[PET-OMat-S (machine-learned potential)] rhombohedral AlBN₂ (space group R3m, No. 160), at 4.5 GPa: atomic volume = 8.2 Å³/atom
[PBEsol+U] 2H delafossite YCuO₂, -1.6% uniaxial strain along [0001]: atomic volume = 14.9 Å³/atom
[HISS+SOC] cubic Pd₇Zn (space group Fm3̄m, No. 225): atomic volume = 14.7 Å³/atom
[HSE06] trigonal InGa₃AsSb₃ (space group P3m1, No. 156): atomic volume = 28.9 Å³/atom